First-principles data

According to AM05, a neutral La-on-Cd antisite defect in orthorhombic CdCsLaTe3 in Cmcm, No. 63 (36 atoms per supercell, pure elements as reference) (remark: doubtful: it includes the strain energy of another functional's geometry) has a formation energy E_f of -0.51 eV. At the GGA-PBEsol level, the neutral F vacancy (3-fold site) in monoclinic AgF4Mg in P2_1/c, No. 14 (24 atoms per supercell, pure elements as reference) shows a formation energy E_f of 1.99 eV. According to r2SCAN+SOC, the neutral Sb vacancy in rhombohedral AuBi2Sb in R-3m, No. 166 (28 atoms per supercell, pure elements as reference) (remark: doubtful: it includes the strain energy of another functional's geometry) has a formation energy E_f of 0.15 eV. According to rev-vdW-DF2, a neutral Ag vacancy in Ba2AgZn4Ge3 in P-4m2 (40-atom cell, from the pure elements) (remark: doubtful: it includes the strain energy of another functional's geometry) has a formation energy E_f of 0.17 eV.